Computed values

- Nb3In (space group P4/mmm), (110) facet, t_film = 7.2 Å: HSE06 hybrid DFT calculated band gap 0.0 eV [measured: bulk Nb3In (Pm-3n): band gap = 0 eV (a metal, no gap)]
- Bi2S2Se, selenium-site iodine in a sheet, 1 of 7 replaced: DFT (PBEsol) work function 4.8 eV
- La2YIrO7 (space group Ama2): DFT (PBEsol) density of states within about 0.4 eV of the Fermi level 0.383 states/eV per atom, spin polarisation near the Fermi level -25.97 %, largest spin moment on one atom 0.867 μB
- CaY2Te3 (space group P-3m1): SevenNet-0 (machine-learned potential) lowest optical phonon at the zone centre (negative if imaginary) 65.99 cm⁻¹
- YInO3 (space group Pnma), (001) surface, 8.2 Å film: HISS (remark: doubtful: it includes the strain energy of another functional's geometry) surface energy 1.5 J/m²
- InSb3S6 (space group Cmc2_1), isolated sheet, 1 ML: r2SCAN meta-GGA mean electron mass 0.36 electron masses
- BaInAs (space group Pnma): DFT (PBEsol) density of states within about 0.4 eV of the Fermi level 0.230 states/eV per atom
- Ti3Ta2C4 (space group C2/m): DFT (PBEsol) density of states within about 0.2 eV of the Fermi level 0.322 states/eV per atom, shear modulus (Hill average) 155.0 GPa, Young's modulus (Hill average) 382.4 GPa, Poisson's ratio (Hill average) 0.234, longitudinal speed of sound in a polycrystal 7.030 km/s, transverse speed of sound in a polycrystal 4.145 km/s